Computed values

## Co₂ThSi₂ (I4/mmm, no. 139)
r2SCAN results
volume per atom: 15.6 Å³/atom